| crystal | symmetry | system | theory | cell volume per atom [Å³ per atom] |
|---|---|---|---|---|
| ZrMnFeP2 | F222 | - | DFT-PBEsol | 12.7 |
| Sc$_{4}$Zn$_{3}$Al | R$\bar{3}$m | - | optPBE-vdW | 19.0 |
| Al$_{3}$P$_{2}$Bi | P$\bar{4}$m2 | - | r²SCAN+D4 | 23.7 |
| AgB | P$\bar{3}$m1 | - | SevenNet-l3i5 (machine-learned potential) | 12.6 |
| Ti$_{4}$MgC$_{2}$P | P$\bar{6}$m2 | - | BLYP | 14.7 |
| PbGeS$_{2}$ | R$\bar{3}$m | - | DFT-r2SCAN | 23.1 |
| Ba$_{2}$Zn$_{4}$Bi$_{3}$P | C222 | biaxial ε$_{∥}$ = -1.5%, (001) plane | DFT-r2SCAN | 25.7 |
| BeCu$_{2}$SnTe$_{4}$ | I$\bar{4}$ | - | DFT-r2SCAN | 27.1 |